First-principles data

At the r²SCAN level, N (interstitial) at the CSL interface between MoSi2(110) (tetragonal) and TaN(0001) (WC prototype, Ta-terminated) (most favorable segregation site, 1 solute per 0.71 nm², supercell with 4:9 surface cells, rotation angle 0.1°, in-plane strains in TaN of 2.8% and 2.5%) (remark: an idealized interface, with no sites tried inside the TaN) shows a shortest N-Ta distance from the solute of 2.04 Å, a shortest N-Si distance from the solute of 2.05 Å, a shortest N-Mo distance from the solute of 2.11 Å, a Bader charge of the N solute of -1.75 e and a Voronoi volume of the N solute of 10.2 Å³.